{"formula": "scheelite-type BaMoO4", "sg": "I41/a", "case": "Li substituting for Mo, 1 in 8", "xc": "r2SCAN", "lattice constant a [Å]": 5.616, "unit-cell edge length c [Å]": 12.85, "average nearest-neighbor distance at the 4-coordinate dopant site [Å]": 1.916, "change in average atomic volume [%]": 0.766}
{"formula": "TiHf5Zr3", "sg": "P-62m", "xc": "OFR2", "density of states N(E) averaged over approximately EF ± 0.4 eV [states/eV per atom]": 0.959, "mixing energy relative to TiZr₈ and TiHf₈ in the P6/mmm structure [meV atom⁻¹]": -13.73}
{"formula": "Hf4CrN4", "sg": "I4/m", "xc": "HSE06", "total magnetic moment per atom [μB/atom]": 0.20}
{"formula": "SrPd5Bi2", "case": "(001) film, about 12 Å thick (on the ordered crystal's own axes), with Sb for the outermost Bi", "xc": "AM05", "electron work function [eV]": 4.45}
{"formula": "Nb₈Pd(0 0 1) surface", "sg": "Fmmm, no. 69", "case": "20.6 Å thick film", "xc": "r2SCAN", "surface energy γ [J m⁻²]": 2.56}
{"formula": "HfTi₂TaN₄", "sg": "Pmm2, no. 25", "case": "Ti_Ta× center, vs. pure elements, 32 atoms/cell", "xc": "r2SCAN", "formation enthalpy [eV]": -1.14}
{"formula": "BeHgZnTe₃(0 1 0) surface", "sg": "Imm2, no. 44", "case": "6.4 Å thick film", "xc": "LDA", "remark": "doubtful: it includes the strain energy of another functional's geometry", "surface energy γ [J m⁻²]": 0.49}
{"formula": "Ba2NCl", "sg": "R-3m", "case": "O substituting for Cl, 25% O", "xc": "PBEsol", "total spin magnetic moment of the cell [μ_B]": 1, "max. atomic spin moment ms [μ_B]": 0.340}